Simulation summary

According to r²SCAN linear response, mean field, NiCoO3 (R3) (transition: Curie) has a MFA Curie temperature from linear-response J$_{ij}$ of 356 K. At the PBE linear response, mean field level, CoSeS (P213) (transition: Curie) shows a MFA Curie temperature from linear-response J$_{ij}$ of 413 K. According to PBE linear response, mean field, MnNi4In (F-43m) (transition: Curie) has a MFA Curie temperature from linear-response J$_{ij}$ of 730 K. At the r²SCAN linear response, mean field level, WMoCl$_6$ (R3) (transition: Curie) shows a MFA Curie temperature from linear-response J$_{ij}$ of 470 K. According to r²SCAN linear response, mean field, Fe$_3$Cl$_8$ (P1) (transition: Curie) has a MFA Curie temperature from linear-response J$_{ij}$ of 239 K. At the r²SCAN linear response, mean field level, Sr2ReTcO6 (R-3) (transition: Curie) shows a MFA Curie temperature from linear-response J$_{ij}$ of 1260 K. At the PBE linear response, mean field level, Mn$_3$Ru$_3$BAs$_2$ (P-62m) (transition: Curie) shows a MFA Curie temperature from linear-response J$_{ij}$ of 640 K. According to r²SCAN linear response, mean field, RbMnFeS$_3$ (C222$_1$) (transition: Curie) has a MFA Curie temperature from linear-response J$_{ij}$ of 1981 K. According to r²SCAN linear response, mean field, Mn2FeSi (F-43m) (transition: Curie) has a MFA Curie temperature from linear-response J$_{ij}$ of 1117 K. At the r²SCAN linear response, mean field level, RbNiFeF$_6$ (F-43m) (transition: Curie) shows a MFA Curie temperature from linear-response J$_{ij}$ of 449 K. At the r²SCAN linear response, mean field level, Ba$_2$CrOsO$_6$ (Fm-3m) (transition: Curie) shows a MFA Curie temperature from linear-response J$_{ij}$ of 786 K. At the PBE linear response, mean field level, Fe$_3$Pt (P4/mbm) (transition: Curie) shows a MFA Curie temperature from linear-response J$_{ij}$ of 892 K. At the PBE linear response, mean field level, Mn$_2$CoGa (F-43m) (transition: Curie) shows a MFA Curie temperature from linear-response J$_{ij}$ of 1161 K. According to PBE linear response, mean field, Mn7Bi8 (P-3m1) (transition: Curie) has a MFA Curie temperature from linear-response J$_{ij}$ of 726 K. At the PBE linear response, mean field level, FeIrGe (F-43m) (transition: Curie) shows a MFA Curie temperature from linear-response J$_{ij}$ of 882 K. At the r²SCAN linear response level, Sm$_2$CoCrO$_6$ (P2$_1$/c) (transition: Curie) shows a MFA Curie temperature from linear-response J$_{ij}$ of 209 K, a Weiss temperature from linear-response exchange parameters of 209 K, an energy width of the spin-wave dispersion from a linear-response (LR) calculation of 49 meV and a magnon stiffness (linear response) of 225 meV Å². At the r²SCAN+U linear response level, Sm$_3$Fe$_4$ThO$_{12}$ (P1) (transition: Curie) shows a MFA Curie temperature from linear-response J$_{ij}$ of 598 K, a Weiss temperature from linear-response exchange parameters of -545 K and an energy width of the spin-wave dispersion from a linear-response (LR) calculation of 77 meV. According to r²SCAN linear response, MnInBi$_2$ (I-42d) (transition: Curie) has a MFA Curie temperature from linear-response J$_{ij}$ of 793 K, a Weiss temperature from linear-response exchange parameters of 793 K and an energy width of the spin-wave dispersion from a linear-response (LR) calculation of 172 meV. According to r²SCAN linear response, mean field, Li$_2$Mn$_4$CdP$_4$ (Pmm2) (transition: Curie) has a MFA Curie temperature from linear-response J$_{ij}$ of 1169 K. At the r²SCAN linear response, mean field level, LiNiCr$_4$S$_8$ (F-43m) (transition: Curie) shows a MFA Curie temperature from linear-response J$_{ij}$ of 605 K. At the r²SCAN linear response level, CoNi$_5$ (P-62m) (transition: Curie) shows a MFA Curie temperature from linear-response J$_{ij}$ of 1566 K and a Weiss temperature from linear-response exchange parameters of 1566 K. According to PBE+U linear response, mean field, VO$_2$ (Pca2$_1$) (transition: Curie) has a MFA Curie temperature from linear-response J$_{ij}$ of 318 K. According to PBE+U linear response, mean field, Ac$_2$MnFeO$_6$ (P-1) (transition: Curie) has a MFA Curie temperature from linear-response J$_{ij}$ of 589 K. At the PBE linear response, mean field level, MnAgAu (Pnma) (transition: Curie) shows a MFA Curie temperature from linear-response J$_{ij}$ of 669 K. At the r²SCAN linear response level, Rb$_4$Fe$_{10}$O$_{17}$ (P1) (transition: Curie) shows a MFA Curie temperature from linear-response J$_{ij}$ of 1482 K, a Weiss temperature from linear-response exchange parameters of -1429 K, an energy width of the spin-wave dispersion from a linear-response (LR) calculation of 208 meV and a magnon stiffness (linear response) of 1261 meV Å². At the PBE linear response, mean field level, Mn$_2$RuP$_2$ (P4$_2$/nmc) (transition: Curie) shows a MFA Curie temperature from linear-response J$_{ij}$ of 1265 K. At the PBE+U linear response, mean field level, MnF$_3$ (C2/c) (transition: Curie) shows a MFA Curie temperature from linear-response J$_{ij}$ of 222 K. According to PBE linear response, mean field, Fe$_3$Ni (R-3m) (transition: Curie) has a MFA Curie temperature from linear-response J$_{ij}$ of 1540 K. At the PBE linear response, mean field level, Ti2MnFeCo4 (R-3m) (transition: Curie) shows a MFA Curie temperature from linear-response J$_{ij}$ of 1546 K.